Computed values

BEEF-vdW predicts that Si substituting for As (site 1 of 3) in Al5NAs3Sb in Cm (1 in 18) (remark: doubtful: it includes the strain energy of another functional's geometry) has a substitution energy of 1.47 eV.